At the r2SCAN level, Ag2F8PbTl [P2/m] shows a minimum silver–fluorine bond distance d_min of 2.19 Å, a minimum thallium–fluorine bond distance d_min of 2.19 Å and a minimum lead–fluorine bond distance d_min of 2.50 Å.
According to r2SCAN+U+rVV10, Br6LiMn2Na [R3] has a minimum manganese–bromine bond distance d_min of 2.66 Å, a minimum lithium–bromine bond distance d_min of 2.70 Å and a minimum sodium–bromine bond distance d_min of 2.81 Å.
At the r2SCAN level, Ba3Sn4 [P42/mnm] shows a d_NN(Sn–Sn) of 2.96 Å and a minimum barium–tin bond distance d_min of 3.49 Å.
According to r2SCAN, CuTiZn [P-6m2] has a minimum copper–zinc bond distance d_min of 2.46 Å and a d_NN(Ti–Ti) of 2.62 Å.
At the r2SCAN+U level, BaF8Tl2W [P-1] shows a minimum tungsten–fluorine bond distance d_min of 1.94 Å, a minimum thallium–fluorine bond distance d_min of 2.57 Å and a minimum barium–fluorine bond distance d_min of 2.63 Å.
According to r2SCAN+U, Mn3Ni2O8 [Pmn21] has a minimum manganese–oxygen bond distance d_min of 1.83 Å and a minimum nickel–oxygen bond distance d_min of 1.89 Å.
According to r2SCAN+rVV10, In2K2Se6Sn [C2/m] has a minimum tin–selenium bond distance d_min of 2.70 Å, a minimum indium–selenium bond distance d_min of 2.76 Å and a minimum potassium–selenium bond distance d_min of 3.28 Å.
According to r2SCAN, InRh2SiSr [P4/nmm] has a minimum rhodium–silicon bond distance d_min of 2.38 Å, a minimum rhodium–indium bond distance d_min of 2.76 Å and a minimum strontium–rhodium bond distance d_min of 3.20 Å.
At the r2SCAN+rVV10 level, CaK2P2Yb [P-4m2] shows a minimum calcium–phosphorus bond distance d_min of 2.84 Å, a minimum ytterbium–phosphorus bond distance d_min of 2.84 Å and a minimum potassium–phosphorus bond distance d_min of 3.23 Å.
According to r2SCAN+U, F4MoTl [C2/c] has a minimum molybdenum–fluorine bond distance d_min of 2.04 Å and a minimum thallium–fluorine bond distance d_min of 2.57 Å.
According to r2SCAN+rVV10, C15H16N2O4 [P-1] has a minimum hydrogen–oxygen bond distance d_min of 0.97 Å, a minimum hydrogen–nitrogen bond distance d_min of 1.01 Å, a minimum carbon–hydrogen bond distance d_min of 1.08 Å, a minimum carbon–oxygen bond distance d_min of 1.22 Å, a minimum carbon–nitrogen bond distance d_min of 1.33 Å and a d_NN(C–C) of 1.38 Å.
According to r2SCAN, LaPt5Sb [R-3] has a minimum platinum–antimony bond distance d_min of 2.54 Å, a d_NN(Pt–Pt) of 2.73 Å and a minimum lanthanum–platinum bond distance d_min of 3.12 Å.
According to r2SCAN, Hf2S4Sr [Cmcm] has a minimum hafnium–sulfur bond distance d_min of 2.52 Å and a minimum strontium–sulfur bond distance d_min of 2.93 Å.
At the r2SCAN level, Mg2Ni9Sr [R-3m] shows a d_NN(Ni–Ni) of 2.38 Å, a minimum magnesium–nickel bond distance d_min of 2.80 Å and a minimum strontium–nickel bond distance d_min of 2.82 Å.
At the r2SCAN level, AgGa2MnRh4 [P4/mmm] shows a minimum manganese–rhodium bond distance d_min of 2.59 Å, a minimum rhodium–gallium bond distance d_min of 2.59 Å and a minimum rhodium–silver bond distance d_min of 2.68 Å.
At the r2SCAN level, HfTa5W6 [Immm] shows a minimum tantalum–tungsten bond distance d_min of 2.78 Å and a minimum hafnium–tungsten bond distance d_min of 2.83 Å.
According to r2SCAN+rVV10, Ca2Rb3Te6U [C2/m] has a minimum uranium–tellurium bond distance d_min of 3.02 Å, a minimum calcium–tellurium bond distance d_min of 3.18 Å and a minimum rubidium–tellurium bond distance d_min of 3.59 Å.
At the r2SCAN+rVV10 level, Cl6KNp [R-3] shows a minimum neptunium–chlorine bond distance d_min of 2.52 Å and a minimum potassium–chlorine bond distance d_min of 3.49 Å.
According to r2SCAN, In2LaMgZn [I-4m2] has a d_NN(In–In) of 2.78 Å, a minimum magnesium–indium bond distance d_min of 2.79 Å, a minimum zinc–indium bond distance d_min of 2.79 Å and a minimum lanthanum–indium bond distance d_min of 3.48 Å.
According to r2SCAN, Bi2O8Pd3 [C2/m] has a minimum palladium–oxygen bond distance d_min of 1.99 Å and a minimum bismuth–oxygen bond distance d_min of 2.26 Å.
According to r2SCAN+rVV10, Ge3S2TeY6 [C2/m] has a minimum yttrium–germanium bond distance d_min of 2.81 Å, a minimum yttrium–sulfur bond distance d_min of 2.88 Å and a minimum yttrium–tellurium bond distance d_min of 3.03 Å.
According to r2SCAN, BLaNRu [P4/nmm] has a minimum boron–nitrogen bond distance d_min of 1.47 Å, a minimum ruthenium–boron bond distance d_min of 2.27 Å and a minimum lanthanum–nitrogen bond distance d_min of 2.55 Å.
According to r2SCAN, Pa7Tl [Fm-3m] has a d_NN(Pa–Pa) of 3.27 Å and a minimum protactinium–thallium bond distance d_min of 3.27 Å.
According to r2SCAN, Li3CuCl6 [Cmc21] has a minimum copper–chlorine bond distance d_min of 2.15 Å and a minimum lithium–chlorine bond distance d_min of 2.42 Å.